First-principles data

| Compound | Symmetry | System | Method | Remark | Result |
|---|---|---|---|---|---|
| Si(110) with a single hydrogen atom chemisorbed on each first-layer silicon atom | - | etch step (*Si)(*SiH)Si(OH)2 + HF(g) → (*SiH)SiF(OH)2 + *SiH (HF breaking the Si-Si back bond; once the site has reacted with 1 H2O), 1.25 nm² surface cell | r2SCAN+rVV10 | - | outward dipole moment of the cell at the TS relative to the unreacted surface -0.04 e Å; Hirshfeld atomic charge q(F) of the reacting atom at the TS -0.10 e; Hirshfeld atomic charge q(H) of the reacting atom at the TS 0.09 e; μ⊥(products adsorbed) − μ⊥(initial surface) per cell, positive toward the vacuum 0.00 e Å |
| Ru substituting for Si at the (101) twin boundary in C54 TiSi₂ | - | solute loading 1.24 atoms nm⁻², a the shortest axis, c the longest | RPBE | not checked against measurements | ΔE_seg, most stable site, referenced to the like site in bulk TiSi₂ (negative for binding) -0.95 eV |
| amorphous In-Ga mixed oxide with a molar In-to-Ga ratio of 1:5 | - | O atom (bonded to 1 In and 2 Ga; 2.80 Å from the defect) at interstitial H (charge -1; as a hydroxyl; nearest metals Ga at 2.2 Å, Ga at 2.3 Å, Ga at 2.3 Å, Ga at 2.6 Å and Ga at 2.7 Å) | DFT (r2SCAN) | such values missed their lab check; a learned potential made the glass; metals trap two of the electrons, and in HSE06 such forms are almost never as stable as charge +1; includes a lasting rearrangement of the glass | ¹⁷O quadrupolar coupling constant C_Q 3.48 MHz; quadrupolar asymmetry parameter ηQ 0.83 |
| gas-phase dissociative electron attachment e⁻ + Ge(NH2)(dmamp) → Ge(NH2)⁻ + dmamp | - | dmamp: 1-dimethylamino-2-methyl-2-propoxo | ωB97M-V//ωB97X-D3(BJ) | not checked against measurements | minimum energy thermochemically required for the reaction at 0 K 3.97 eV |
| hafnium(IV) oxide | - | Hf PKA, m-phase baddeleyite, axes a < b < c, monoclinic angle 99°, bound to 7 O, 192-atom cell, 0 K, struck atom sent about 3° off [001], 31° away from pointing at a bonded neighbour, impact parameter 1.1 Å relative to the O atom 1.8 Å in front, one simulation at a recoil energy of 39.1 eV | DFT (r2SCAN) | not checked against measurements | trajectory maximum of E_pot − E_pot(perfect crystal) 27.83 eV |
| iridium | Fm3̄m | Mo randomly substituted for Ir, N_defects/N_sites = 2.9/100 | r2SCAN on PBEsol geometries | - | estimated relative weight of Ir states in the Fermi-level PDOS 98 %; estimated relative weight of Mo states in the Fermi-level PDOS 2 % |
| hafnon (hafnium(IV) silicate) | - | (V_O–Hᵢ) defect complex, charge state +1 | DFT (r2SCAN) | the H fills the vacancy | net atomic charge from Bader analysis for one Si atom 1.6 Å from the center of the defect 3.09 e; net atomic charge from Bader analysis for one Hf atom 2.3 Å from the center of the defect 2.69 e; net atomic charge from Bader analysis for one O atom 2.4 Å from the center of the defect -1.50 e; net atomic charge from Bader analysis for one O atom 2.5 Å from the center of the defect -1.49 e; net atomic charge from Bader analysis for one Hf atom 2.5 Å from the center of the defect 2.72 e; O Bader charge (mean of 4 atoms, 2.7 Å from defect centre) -1.48 e |
| H_i near SiO₂/4H-SiC on the polar (0001) and (0001̄) faces (model 3) | - | 1.7 Å into the 4H-SiC from interface 1, the Si face, (0001), of 4H-SiC against SiO2, bonded to 1 C at charge +1, bonded to 3 Si at charge -1 | DFT (r2SCAN) | one site in one model; the same calculation in HSE06 missed its lab check | +1/-1 CTL referenced to the 4H-SiC VBM 1.57 eV |
| tungsten hemicarbide | P3̄1m | Nb diffusion by exchange with a vacancy, substituting for W, as a complex with a vacant W site | optB86b-vdW on r2SCAN geometries | not checked against measurements; activation energies built on it missed their lab check | activation energy for migration in three dimensions 3.03 eV; E_saddle,max (solute hops) − E_min (solute–vacancy pair) 2.96 eV |
| interstitial O near the a-SiO₂/a-InGaZnO₄ interface (model 2) | - | in amorphous SiO₂, 1.1 Å away from interface 2, relaxed coordination 1 × In + 1 × O in charge state +1 and 3 × In in charge state -2 | HISS | one site in one model; the defect moves or rebonds away from this site; its depth differs with its charge; the same calculation in HSE06 missed its lab check | (+1/0) charge transition level above the VBM of amorphous InGaZnO₄ 1.74 eV |
| aqueous cleavage of the Si-Si bond of SiH(OSiH3)(SiH3)-SiH3 (a cluster model of silicon's native oxide) by water (helped by NH3) | - | with 3 extra explicit water molecules and 1 M etchant, via an associative route | ωB97M-V/SMD//B3LYP-D4 | this method missed its lab check | ΔEel(separated reactants → product complex) -135.5 kJ/mol |
| crystalline HfF₄ | C2/c | etch reaction HfF4(s) + 2 NH3(g) → HfF2(NH2)2(g) + 2 HF(g) | ωB97M-V//r2SCAN+rVV10 | only r2SCAN+rVV10 has a lab check's verdict | overall energy of reaction per atom etched 5.08 eV |
| isolated Al atom adsorbed on 1L-WSe₂ at +1.5% biaxial strain | - | - | transition-state theory on PBEsol with r2SCAN+rVV10's prefactor | the same calculation in r2SCAN+rVV10 missed its lab check on barriers | single-path hopping rate in the most favourable direction at 25 °C 1.3e+09 s⁻¹; single-path hopping rate in the most favourable direction at 100 °C 8.1e+09 s⁻¹; single-path hopping rate in the most favourable direction at 250 °C 6.5e+10 s⁻¹; single-path hopping rate in the most favourable direction at 400 °C 2.1e+11 s⁻¹ |
| halite-structure MgO with 2 Hf and 2 vacancies on the Mg sublattice per 16 formula units | - | most stable configuration found, fully relaxed, C2/m symmetry, pseudocubic a ≤ b ≤ c | PBEsol on r2SCAN+rVV10 geometries | this method missed its lab check | optical dielectric constant along the a axis 3.46; bb component of the electronic dielectric tensor 3.45; electronic (ion-clamped) permittivity along c 3.45 |
| reaction Mo(CH2CHCH2)Cp(CO)2* → MoCp(CO)2* + CH2CHCH2* on Mo(321) precovered with 1.8 (Cp) per nm² | - | surface cell area 1.67 nm² | r2SCAN+rVV10//rev-vdW-DF2 | the same calculation in rev-vdW-DF2 missed its lab check on clean surfaces' barriers; the barrier may be far too high, as the path may not begin at the reactant's lowest pose; DFT didn't follow the whole path | apparent activation energy relative to the gas-phase reactant -4.96 eV |
| aqueous oxidation of the Si-H bond of Si(SiH₃)₂F-H (a cluster model of silicon) by H₂O₂ with NH₃ | - | 3 more explicit waters, c(etchant) = 1 mol/L, etchant preassembled, oxidation in multiple steps | LC-ωPBE-D3(BJ)/SMD//B3LYP-D4 | this method missed its lab check | Gibbs energy change ΔG for forming the prereaction complex from the separated reactants at 25 °C 24.6 kJ/mol; Gibbs free energy of the intermediate (adduct) relative to the separated reactants at 25 °C 3.8 kJ/mol; G(TS2) − G(separated reactants) at 25 °C (TS2: H–O formation, Si–H and O–O cleavage) 87.4 kJ/mol; product-complex free energy at 25 °C, referenced to the free reactants -424.0 kJ/mol |
| anatase TiO2 with 1 Zn for Ti and 1 W for Ti in 16 formula units | - | lowest arrangement found, stress-free, space group Pmm2, the ideal anatase cell's axes a ≤ b, single domain at 0 K and fixed strain | DFT (PBEsol) | the same calculation in r2SCAN+rVV10 missed its lab check | orientationally averaged static dielectric constant 54.7; zero-frequency relative permittivity along a 85.0; static κ along the b axis 52.6; static permittivity εc 26.3 |
| gaseous BPhCl2 | - | name: dichloro(phenyl)borane | binary-encounter-Bethe (BEB) theory on G0W0 levels//ωB97X-D3(BJ) | not checked against measurements | electron-impact TICS at 70 eV 22.1 Å²; electron-impact TICS at 100 eV 21.3 Å²; electron-impact TICS at 200 eV 16.6 Å²; electron-impact TICS at 500 eV 9.63 Å²; electron-impact TICS at 1000 eV 5.80 Å² |
| bare (0001)-oriented ruthenium surface | - | ordered monolayer of the thiol C6HF5S (R-SH → RS* + ½ H2, R = pentafluorophenyl), coverage 2.65 molecules nm⁻², 1 per surface cell | BEEF-vdW on rev-vdW-DF2 geometries | not checked against measurements | substrate workfunction (WF) before SAM deposition 5.24 eV |
| C on N's site with added H near the interface of Si3N4 on the polar faces of GaN | - | 6.0 Å into the GaN from its (0001̄) nitrogen-face interface with Si₃N₄ (interface 2) | DFT (r2SCAN) | one site in one model; not checked against measurements | passivation energy ΔE_pass w.r.t. molecular H₂ at EF − E_VBM = Eg/2 in GaN (< 0 if exothermic) -0.08 eV |
| zincblende SiGe | - | (Sb_Si–Fᵢ) defect complex, ordered alloy host, Cs-symmetric defect with charge 0 | RPBE at r2SCAN's lattice | the defect has a further local mode, which wasn't calculated | bond length r(F–Si) at the defect centre (64-site cell, one-point Brillouin-zone sampling) 1.873 angstrom |
| second intermediate in the aqueous cleavage of the Si-O bond of Si(OH)F₂-OSiH₃ (a cluster model of SiO₂) by water | - | 4 further explicit waters, in pure water, associative path; at this point: adduct | B3LYP-D4/C-PCM | - | Si–O distance to the leaving group 1.662 angstrom |
| wurtzite gallium mononitride | - | (B_Ga–Mn_Ga) defect complex, charge +2, Cs symmetry, local vibrational mode: the 3rd highest of 8 found about its light atoms, mostly of atoms other than the defect's B | PBEsol at r2SCAN's lattice | - | harmonic frequency ω 782 1/cm |
| In-Ga-Zn oxide (amorphous, 1:4:1 metal atomic ratio) | - | 102 O atoms, pristine structure from quench run 6 | DFT (r2SCAN) | not checked against measurements; a learned potential made the glass | avg. O 1s ΔBE vs. overall mean (initial state, 10 sites bonded to 1 In + 1 Ga + 1 Zn) -0.43 eV |